DFT results

formula & space group & case & functional & result \\
\hline
Nb₄AuSiC₂ & P6̄m2 & neutral missing C atom (V_C), 32-atom cell & r2SCAN & density of states within about 0.4 eV of the Fermi level 0.507 states/eV per atom \\
AgCu₂TiS₄ & I4̄2m & - & optPBE-vdW & density of states within about 0.4 eV of the Fermi level 0.660 states/eV per atom \\
IrPt₁₁Ag₄ & Ama2 & far pair & r2SCAN & density of states within about 0.4 eV of the Fermi level 0.803 states/eV per atom; interaction energy of the pair (negative for attraction) -0.002 eV \\
Sc₂TiB₆ & P3̄1m & - & optB86b-vdW & density of states within about 0.4 eV of the Fermi level 0.272 states/eV per atom \\